DFT results

At the HSE level, V_As in ZB gallium(III) arsenide (charge 0, spin 1/2, about Cs symmetry, nucleus: As with 4 Ga at 2.45 to 2.49 Å, 2.49 Å from the atom with the most spin) (remark: this charge is never the stable one; the isotropic part lacks core polarization; in a test radical the isotropic part was over 25% off the all-electron value) shows a ⁷⁵As isotropic hfcc of 109 MHz and a ⁷⁵As anisotropic hyperfine constant b (A∥ = a + 2b) of 14.3 MHz.